Simulation summary

* bixbyite In$_{2}$O$_{3}$, $\mathrm{Mg_{In}}$-$\mathrm{Hf_{In}}$, lowest formation energy configuration for each q: HSEsol (remark: the supercell may bias an open shell's anisotropy; not checked against measurements) lower bound over defect orientations of the formation energy change per unit tensile biaxial strain in the (001) plane, charge +1, Fermi level at VBM 15 meV/%, max. slope of formation energy vs. (001) biaxial tensile strain across orientational variants of the defect, q = +1, E$_{F}$ = VBM 100 meV/%, lowest slope of formation energy vs. tensile strain among defect orientations, uniaxial stress along [110], charge +1, Fermi level at the valence band maximum 4 meV/%, formation energy change per unit tensile strain under [110] uniaxial stress, highest value over orientations, q = +1, E$_{F}$ at the valence band maximum 45 meV/%
* m-ZrO$_{2}$, $\mathrm{Mg_{Zr}}$-$\mathrm{Cl_{O}}$, lowest formation energy configuration for each q: DD-r²SCAN (remark: the supercell may bias an open shell's anisotropy; unreliable, as a carrier is only weakly bound; not checked against measurements) strain derivative of the defect formation energy, dE_f/dε, for biaxial tension in the (001) plane, q = -2, E$_{F}$ at the VBM -193 meV/%, formation energy change per unit tensile strain under [100] uniaxial stress, q = -2, E$_{F}$ at the valence band maximum -132 meV/%
* hexagonal La2O3 (P-3m1), Hf on La's site next to Hf on La's site, in its lowest form at each charge: HSE06 (remark: depends on the cell's size; not checked against measurements) strain derivative of the defect formation energy, dE_f/dε, for biaxial tension in the (001) plane, q = -2, E$_{F}$ at the VBM -46 meV/%, lowest slope of formation energy vs. tensile strain among defect orientations, uniaxial stress along [100], charge -2, Fermi level at the valence band maximum -65 meV/%, formation energy change per unit tensile strain under [100] uniaxial stress, highest value over orientations, q = -2, E$_{F}$ at the valence band maximum 21 meV/%
* m-HfO$_{2}$, $\mathrm{Ta_{Hf}}$-$\mathrm{In_{Hf}}$, lowest formation energy configuration for each q: DD-r²SCAN (remark: the supercell may bias an open shell's anisotropy; not checked against measurements) strain derivative of the defect formation energy, dE_f/dε, for biaxial tension in the (001) plane, q = -1, E$_{F}$ at the VBM -20 meV/%, formation energy change per unit tensile strain under [100] uniaxial stress, q = -1, E$_{F}$ at the valence band maximum -55 meV/%
* ZrHfO$_{4}$ (Pc, No. 7), $\mathrm{W_{Hf}}$-$\mathrm{N_{O}}$, ordered phase of the alloy, minimum-energy defect configuration at each q: DD-r²SCAN (remark: the supercell may bias an open shell's anisotropy; not checked against measurements) strain derivative of the defect formation energy, dE_f/dε, for biaxial tension in the (001) plane, q = -1, E$_{F}$ at the VBM 9 meV/%, formation energy change per unit tensile strain under [100] uniaxial stress, q = -1, E$_{F}$ at the valence band maximum 34 meV/%
* beta-Ga$_{2}$O$_{3}$ (C2/m, No. 12), $\mathrm{Zn_{Ga}}$-$\mathrm{Ge_{Ga}}$, lowest formation energy configuration for each q: r²SCAN (remark: the pair may not be bound; the supercell may bias an open shell's anisotropy; not checked against measurements) strain derivative of the defect formation energy, dE_f/dε, for biaxial tension in the (001) plane, q = +2, E$_{F}$ at the VBM -78 meV/%, formation energy change per unit tensile strain under [100] uniaxial stress, q = +2, E$_{F}$ at the valence band maximum -30 meV/%
* alpha-quartz SiO2 (P3221), Al on Si's site next to N on O's site, in its lowest form at each charge: HSE06 (remark: the supercell may bias an open shell's anisotropy; not checked against measurements) biaxial strain coefficient of the formation energy, (001) plane, tensile strain positive, charge state q = 0 -66 meV/%, dE_f/dε for uniaxial stress ∥ [100] (ε > 0 in tension, q = 0, min. over orientations) -54 meV/%, strain derivative of the defect formation energy for uniaxial stress along [100] (tensile strain positive), charge state 0, maximum over defect orientations -3 meV/%
* zircon-type HfSiO$_{4}$, $\mathrm{Co_{Hf}}$, lowest formation energy configuration for each q: r²SCAN (remark: the supercell may bias an open shell's anisotropy; not checked against measurements) strain derivative of the defect formation energy, dE_f/dε, for biaxial tension in the (001) plane, q = -2, E$_{F}$ at the VBM 5 meV/%, lowest slope of formation energy vs. tensile strain among defect orientations, uniaxial stress along [100], charge -2, Fermi level at the valence band maximum -6 meV/%, formation energy change per unit tensile strain under [100] uniaxial stress, highest value over orientations, q = -2, E$_{F}$ at the valence band maximum 11 meV/%
* alpha-Al$_{2}$O$_{3}$, $\mathrm{Mg_{Al}}$-$\mathrm{Mg_{Al}}$, lowest formation energy configuration for each q: HSEsol (remark: the spin is unsure; the supercell may bias an open shell's anisotropy; not checked against measurements) strain derivative of the defect formation energy, dE_f/dε, for biaxial tension in the (001) plane, q = +1, E$_{F}$ at the VBM -209 meV/%, lowest slope of formation energy vs. tensile strain among defect orientations, uniaxial stress along [100], charge +1, Fermi level at the valence band maximum -112 meV/%, formation energy change per unit tensile strain under [100] uniaxial stress, highest value over orientations, q = +1, E$_{F}$ at the valence band maximum -50 meV/%